DFT results

Sr₁₀MgCd (space group #139) | HSE06 hybrid DFT | theoretical band gap: 0.00 eV
Au₂Ga₂S₃Se (space group #160) | r2SCAN meta-GGA (remark: doubtful: it includes the strain energy of another functional's geometry) | energy of formation: -0.20 eV per atom
In₄AlP₄Sb (space group #44), [010] axis strained uniaxially by +0.75% | r2SCAN meta-GGA | lowest optical phonon at the zone centre (negative if imaginary): 39.50 cm⁻¹
In₃AlNAs₃ (space group #25), at 2 gigapascals | PET-OMat-S (machine-learned potential) | volume: 22.9 Å³ per atom
NaAlSe₂ (space group #160) | r2SCAN meta-GGA | theoretical band gap: 2.07 eV
FeCu2Ga4 (space group I4/mmm), -3% biaxial strain in the (100) plane | r2SCAN meta-GGA | density of states within about 0.2 eV of the Fermi level: 0.467 states/eV per atom | mean in-plane stress, positive in tension: -8.825 GPa
MgNaAgSnS4 (space group I-4) | GGA-PBEsol (remark: without LO-TO splitting) | top optical phonon: 344 cm⁻¹
Nb₂As (space group #139) | GGA-PBEsol | volume: 16.8 Å³ per atom
SrH₂SnO₂BrCl (space group #8) | evGW0@r2SCAN | theoretical smallest direct gap: 4.854 eV
La₂CdSi₂ (space group #71) | MS0 | theoretical band gap: 0.00 eV
BaSr₅S₂Se₄ (space group #12) | GW (G0W0@PBEsol) | theoretical band gap: 3.38 eV
antifluorite dipotassium telluride, [001] axis strained uniaxially by +1.5% | r2SCAN meta-GGA (remark: without LO-TO splitting) | top optical phonon: 113 cm⁻¹